Calculations on LiCu2Ge (space group Fm-3m) with r2SCAN yield an intraband plasma frequency of 7.78 eV, a √⟨v_F²⟩ of 11.3 ×10⁵ m/s and a product of resistivity and mean free path of 9.30 ×10⁻¹⁶ Ω m².

With r2SCAN, we obtain for orthorhombic rubidium iron uranium sulfide RbFeUS3 (space group No. 63) an intraband plasma frequency of 1.53 eV, a √⟨v_F²⟩ of 2.59 ×10⁵ m/s, a product of resistivity and mean free path of 56.6 ×10⁻¹⁶ Ω m², a minimum plasma frequency of 0.14 eV, a highest plasma frequency ωp in any direction of 1.91 eV and a best-axis ρλ of 34.8 ×10⁻¹⁶ Ω m².

Calculations on Ta2PdPt6 (space group C2/m) with r2SCAN yield an intraband plasma frequency of 3.21 eV, a √⟨v_F²⟩ of 3.63 ×10⁵ m/s, a product of resistivity and mean free path of 18.6 ×10⁻¹⁶ Ω m², a minimum plasma frequency of 2.92 eV, a highest plasma frequency ωp in any direction of 3.42 eV and a best-axis ρλ of 15.7 ×10⁻¹⁶ Ω m².

With r2SCAN, we obtain for orthorhombic Sr-Ag-Al compound SrAg3Al (space group No. 63) an intraband plasma frequency of 4.07 eV, a √⟨v_F²⟩ of 6.08 ×10⁵ m/s, a product of resistivity and mean free path of 19.6 ×10⁻¹⁶ Ω m², a minimum plasma frequency of 3.20 eV, a highest plasma frequency ωp in any direction of 4.77 eV and a best-axis ρλ of 14.6 ×10⁻¹⁶ Ω m².

Calculations on tetragonal strontium manganese nickel arsenide Sr2MnNi3As4 (space group No. 115) with r2SCAN yield an intraband plasma frequency of 3.19 eV, a √⟨v_F²⟩ of 4.65 ×10⁵ m/s, a product of resistivity and mean free path of 24.8 ×10⁻¹⁶ Ω m², a minimum plasma frequency of 2.16 eV, a highest plasma frequency ωp in any direction of 3.59 eV and a best-axis ρλ of 19.7 ×10⁻¹⁶ Ω m².

With r2SCAN, we obtain for tetragonal Y-Fe-Al compound YFeAl5 (space group No. 123) an intraband plasma frequency of 2.66 eV, a √⟨v_F²⟩ of 4.07 ×10⁵ m/s, a product of resistivity and mean free path of 30.0 ×10⁻¹⁶ Ω m², a minimum plasma frequency of 2.62 eV, a highest plasma frequency ωp in any direction of 2.75 eV and a best-axis ρλ of 27.5 ×10⁻¹⁶ Ω m².

Calculations on monoclinic zirconium tantalum ruthenium silicide ZrTaRu2Si2 (space group No. 6) with r2SCAN yield an intraband plasma frequency of 3.21 eV, a √⟨v_F²⟩ of 3.63 ×10⁵ m/s, a product of resistivity and mean free path of 19.2 ×10⁻¹⁶ Ω m², a minimum plasma frequency of 1.64 eV, a highest plasma frequency ωp in any direction of 5.02 eV and a best-axis ρλ of 8.66 ×10⁻¹⁶ Ω m².

With r2SCAN, we obtain for monoclinic Ca-Pd-Ag compound Ca8PdAg2 (space group No. 8) an intraband plasma frequency of 2.72 eV, a √⟨v_F²⟩ of 3.68 ×10⁵ m/s, a product of resistivity and mean free path of 26.2 ×10⁻¹⁶ Ω m², a minimum plasma frequency of 2.28 eV, a highest plasma frequency ωp in any direction of 3.00 eV and a best-axis ρλ of 23.5 ×10⁻¹⁶ Ω m².

Calculations on trigonal iron gallium ruthenium oxide FeGaRuO6 (space group No. 163) with r2SCAN+U yield an intraband plasma frequency of 1.44 eV, a √⟨v_F²⟩ of 1.79 ×10⁵ m/s, a product of resistivity and mean free path of 45.8 ×10⁻¹⁶ Ω m², a minimum plasma frequency of 1.44 eV, a highest plasma frequency ωp in any direction of 1.45 eV and a best-axis ρλ of 44.1 ×10⁻¹⁶ Ω m².

Calculations on monoclinic Y-Rh-Ga compound Y3Rh2Ga4 (space group No. 12) with r2SCAN yield an intraband plasma frequency of 3.74 eV, a √⟨v_F²⟩ of 4.30 ×10⁵ m/s, a product of resistivity and mean free path of 16.3 ×10⁻¹⁶ Ω m², a minimum plasma frequency of 2.72 eV, a highest plasma frequency ωp in any direction of 4.77 eV and a best-axis ρλ of 10.5 ×10⁻¹⁶ Ω m².

With r2SCAN, we obtain for cubic Ag-Sn compound Ag3Sn (space group No. 221) an intraband plasma frequency of 8.16 eV, a √⟨v_F²⟩ of 12.7 ×10⁵ m/s and a product of resistivity and mean free path of 9.57 ×10⁻¹⁶ Ω m².

With r2SCAN, we obtain for hexagonal Y-Ni-In compound Y3NiIn5 (space group No. 189) an intraband plasma frequency of 2.57 eV, a √⟨v_F²⟩ of 4.60 ×10⁵ m/s, a product of resistivity and mean free path of 36.1 ×10⁻¹⁶ Ω m², a minimum plasma frequency of 2.00 eV, a highest plasma frequency ωp in any direction of 2.82 eV and a best-axis ρλ of 31.7 ×10⁻¹⁶ Ω m².